Calculated properties

ScGaN2 (#129)
functional: DFT (PBEsol)
calculated lowest direct bandgap: 0.334 eV

Ba2NF (#166)
functional: evGW0@r2SCAN
calculated lowest direct bandgap: 2.033 eV

CdZn4S3Te2 (R3m), at 2 GPa
functional: HSE06 hybrid DFT
calculated lowest direct bandgap: 1.326 eV

Hf2GePtS8 (C2/m)
functional: DFT (PBEsol)
calculated lowest direct bandgap: 0.557 eV

Cd3HgTe4 (R3m)
functional: B3PW91
calculated lowest direct bandgap: 1.139 eV
experiment: Cd0.75Hg0.25Te (alloy, F-43m): optical gap = 1.15 eV (film, electrodeposited as x = 0.72, annealed at 300 C with Hg loss, optical absorption)

BeZnSeTe (#25), uniaxial [001] strain of +0.5%
functional: DD-r2SCANH
calculated lowest direct bandgap: 2.619 eV

Al3B2As5 (Imm2)
functional: r2SCANh
calculated lowest direct bandgap: 1.445 eV

InAlPAs (R3m), +1% biaxial strain in the (0001) plane
functional: PBEsol+D3(BJ)
calculated lowest direct bandgap: 1.278 eV

K2BaSnI6 (R3), +1.6% uniaxial strain along [11-20]
functional: HSE06 hybrid DFT
calculated lowest direct bandgap: 3.656 eV
strain-induced change in total energy: 0.412 meV atom⁻¹
uniaxial stress (tension positive): 0.169 GPa

MgB2SiO6 (#148)
functional: HSE06 hybrid DFT
calculated lowest direct bandgap: 8.120 eV

Hf2TiRu3Fe3Sn3 (#44)
functional: HSE06 hybrid DFT
calculated lowest direct bandgap: 1.223 eV

NaScSeTe (#160)
functional: HSE06 hybrid DFT
calculated lowest direct bandgap: 2.303 eV
harmonic mean of the directional hole effective masses: 0.341 m₀

PN2F5 (#1), P = 3 GPa
functional: HSE06+D3(BJ)
calculated lowest direct bandgap: 10.18 eV

LuSc3S4F4 (#107)
functional: HISS+SOC
calculated lowest direct bandgap: 2.163 eV

Pb2SnS2Se (#156)
functional: HSE06 hybrid DFT
calculated lowest direct bandgap: 0.454 eV
harmonic mean of the directional hole effective masses: 0.110 m₀

CsLiSe (#187)
functional: HSE06 hybrid DFT
calculated lowest direct bandgap: 2.958 eV